First-principles data

Formula & Symmetry & Case & Theory & Remark & Largest eigenvalue of the on-site force-constant matrix (all other atoms held fixed) [eV/Å²] & on-site IFC (intermediate axis, other atoms fixed) [eV/Å²] & on-site force constant along the softest direction (all other atoms fixed) [eV/Å²] \\
\hline
c-elemental silicon & - & Cl_i–S_Si complex, charge 0, Cs symmetry, atom: the defect's S, with 2 Si as neighbours & r2SCAN & - & 16.5 & 8.05 & 4.63 \\
wurtzite aluminium nitride & P6_3mc & C_N–Be_Al complex, charge +4, C1 symmetry, atom: the defect's Be, with 2 N and 1 C as neighbours & r2SCAN & - & 25.7 & 14.6 & 7.14 \\
zinc-blende ZnS & - & Na_Zn–Al_Zn complex, charge 0, Cs symmetry, atom: the defect's Al, with 4 S as neighbours & r2SCAN & the defect has a further local mode, which wasn't calculated & 14.4 & 12.3 & 11.7 \\
hexagonal gallium mononitride & - & F_i–Ca_Ga complex, charge -1, C1 symmetry, atom: the defect's F, with 3 Ga, 1 Ca and 4 N as neighbours & r2SCAN & - & 14.4 & 13.2 & 9.19 \\